r²SCAN run on monoclinic SiGeS4 (#7), superlattice with a 2 + 2 repeat finished: average nearest-neighbor distance around Si (CN = 4) = 2.135 Å, average nearest-neighbor distance around Ge (CN = 4) = 2.227 Å
HSE06 run on monoclinic Hf2SiGeO8 (#13), superlattice with a 2 + 2 repeat finished: average nearest-neighbor distance around Si (CN = 4) = 1.629 Å, average nearest-neighbor distance around Ge (CN = 4) = 1.729 Å